Calculated properties

orthorhombic AtCl₃ (space group No. 36), oxygen substitutional on chlorine (site 3 of 3), substituted fraction x = 1/24
functional: HSE06+D3(BJ)
computed E_gap (HOMO-LUMO): 1.127 eV
net μ_spin per cell: 1 μB
maximum atom-resolved spin moment: 0.443 μB

VTe₄, tin substitutional on vanadium in a sheet, substituted fraction x = 1/4
functional: HISS
remark: doubtful: the moment doesn't fit the electron count, so bands are partly filled on this k-mesh
computed E_gap (HOMO-LUMO): 0.000 eV
net μ_spin per cell: 2.084 μB
maximum atom-resolved spin moment: 2.441 μB

monoclinic CuI₂O₆ (space group No. 11), neutral interstitial copper, supercell of 36 atoms
functional: DD-RSH-CAM
computed E_gap (HOMO-LUMO): 2.185 eV
net μ_spin per cell: 3 μB
maximum atom-resolved spin moment: 0.895 μB

Sn4SeTe3 (space group P2/c), N substituting for Se, 1 in 4
functional: HSE06
computed E_gap (HOMO-LUMO): 0.000 eV

monoclinic SnS₂ (space group No. 12), bismuth substitutional on sulfur, substituted fraction x = 1/24
functional: LDA
computed E_gap (HOMO-LUMO): 0.466 eV

monoclinic ordered Sn₀.₁₈₇₅Ge₀.₈₁₂₅ (space group No. 8), neutral germanium vacancy (site 4 of 9), supercell of 32 atoms
functional: LDA
computed E_gap (HOMO-LUMO): 0.000 eV

monoclinic Sr₂ScNbO₆ (space group No. 12), nitrogen substitutional on oxygen (5-fold site), substituted fraction x = 1/24
functional: HSEsol
computed E_gap (HOMO-LUMO): 1.923 eV
net μ_spin per cell: 1 μB
maximum atom-resolved spin moment: 0.678 μB

Mo4SSe4Te3 (space group Cm), neutral Mo-on-Te antisite (site 1 of 3), 24-atom cell
functional: HSE06
computed E_gap (HOMO-LUMO): 0.087 eV
net μ_spin per cell: 2 μB
maximum atom-resolved spin moment: 1.584 μB

chalcopyrite CuInSe₂, nickel substitutional on copper, substituted fraction x = 1/8
functional: r2SCAN+rVV10
computed E_gap (HOMO-LUMO): 0.000 eV

Pb2SeTe (space group Pmmn), neutral Te vacancy, 32-atom cell
functional: AM05
computed E_gap (HOMO-LUMO): 0.024 eV

Al2CS (space group P-4m2), Zn substituting for Al, 1 in 16
functional: HSE06
computed E_gap (HOMO-LUMO): 0.000 eV

triclinic Cd₃Hg₂ZnSbSe₅ (space group No. 1), mid pair
functional: PBEsol
computed E_gap (HOMO-LUMO): 0.191 eV

orthorhombic Cd₂GeAs₄ (space group No. 62), manganese substitutional on germanium, substituted fraction x = 1/4
functional: r2SCAN
remark: doubtful: the moment doesn't fit the electron count, so bands are partly filled on this k-mesh
computed E_gap (HOMO-LUMO): 0.000 eV

rhombohedral NiBi₂PtO₆ (space group No. 146), neutral interstitial hydrogen atom, supercell of 30 atoms
functional: PBEsol
computed E_gap (HOMO-LUMO): 0.000 eV

Ge (space group P-3m1), Cr substituting for Ge, 1 in 36
functional: r2SCAN
remark: doubtful: the moment doesn't fit the electron count, so bands are partly filled on this k-mesh
computed E_gap (HOMO-LUMO): 0.000 eV

Li6CoO4 (space group P42/nmc)
functional: PBEsol
computed E_gap (HOMO-LUMO): 0.473 eV

orthorhombic ordered In₀.₅Ga₀.₅As (space group No. 21), neutral indium antisite on the arsenic site (site 2 of 2), supercell of 24 atoms
functional: HSE06
computed E_gap (HOMO-LUMO): 0.000 eV
net μ_spin per cell: 0.000 μB
maximum atom-resolved spin moment: 0.000 μB

tetragonal In₂GaAlSb₄ (space group No. 115), neutral antimony vacancy (next to 2 Ga and 2 In), supercell of 32 atoms
functional: LDA
computed E_gap (HOMO-LUMO): 0.000 eV

trigonal KLi₂AcBi₂ (space group No. 164), cadmium substitutional on lithium, substituted fraction x = 1/8
functional: rev-vdW-DF2
computed E_gap (HOMO-LUMO): 0.000 eV

monoclinic Cd₇S₂Se₃Te₂ (space group No. 8), arsenic substitutional on tellurium (site 2 of 2), substituted fraction x = 1/6
functional: PBEsol
computed E_gap (HOMO-LUMO): 0.000 eV

galena (PbS) (space group No. 225)
functional: PBEsol
computed E_gap (HOMO-LUMO): 0.193 eV
computed width of the largest electronic gap close to EF: 0.330 eV
expt.: band gap = 0.41 eV (direct)

rock salt CdSe, antimony substitutional on cadmium, substituted fraction x = 1/16
functional: HSE06
computed E_gap (HOMO-LUMO): 0.000 eV

Bi12O6GeS11 (space group Cmm2)
functional: rVV10
computed E_gap (HOMO-LUMO): 0.056 eV

orthorhombic Ni₃V₂O₈ (space group No. 64), iron substitutional on nickel (site 2 of 2), substituted fraction x = 1/6
functional: HSE12
computed E_gap (HOMO-LUMO): 2.778 eV
net μ_spin per cell: 14 μB
maximum atom-resolved spin moment: 3.572 μB

orthorhombic Ba₃SiCl₂ (space group No. 71), tellurium substitutional on chlorine, substituted fraction x = 1/10
functional: r2SCAN+D3(BJ)+SOC
computed E_gap (HOMO-LUMO): 0.000 eV

monoclinic SnPtS₂Te₂ (space group No. 6), neutral interstitial tellurium, supercell of 24 atoms
functional: HSE06+D3(BJ)
computed E_gap (HOMO-LUMO): 0.000 eV

trigonal In₃PSb₂ (space group No. 156), tin substitutional on phosphorus (site 2 of 2), substituted fraction x = 1/6
functional: PBEsol
remark: doubtful: the moment doesn't fit the electron count, so bands are partly filled on this k-mesh
computed E_gap (HOMO-LUMO): 0.000 eV

β-ZnMoO₄, selenium substitutional on zinc, substituted fraction x = 1/4
functional: LDA
computed E_gap (HOMO-LUMO): 0.165 eV

HfSe3 (space group P21/m), Cu substituting for Se (site 1 of 3), 1 in 24
functional: HSE06+D3(BJ)
computed E_gap (HOMO-LUMO): 0.000 eV

Cd4Zn2Se5Te (space group P3m1), Sb substituting for Se (site 2 of 5), 1 in 15
functional: CAM-B3LYP
computed E_gap (HOMO-LUMO): 0.000 eV

monoclinic Ba₂YB₂O₆Cl (space group No. 11), neutral boron vacancy (site 1 of 2), supercell of 48 atoms
functional: GW (G₀W₀@HSE06)
computed E_gap (HOMO-LUMO): 3.621 eV

tetragonal ordered Cd₀.₅Zn₀.₅S (space group No. 115), neutral cadmium vacancy, supercell of 32 atoms
functional: HSE06
computed E_gap (HOMO-LUMO): 0.000 eV